* Sc2HgAl (P4/mmm): PBEsol DOS within ~0.4 eV of EF 0.744 states/eV per atom, highest Gamma-point phonon wavenumber of the calculated cell 290.6 cm^-1